Calculated properties

## CrOF in #59
r2SCAN+U+rVV10 results
mean electron effective mass: 1.70 electron masses

## Rb2SrPu2O7 in I4/mmm
r2SCAN meta-GGA results
mean electron effective mass: 7.60 electron masses

## vanadium molybdenum fluoride (VMoF6) in #148
r2SCAN+U results
mean electron effective mass: 16.00 electron masses

## cesium strontium manganese chloride (Cs3SrMn2Cl9) in #164
r2SCAN+U+rVV10 results
mean electron effective mass: 6.50 electron masses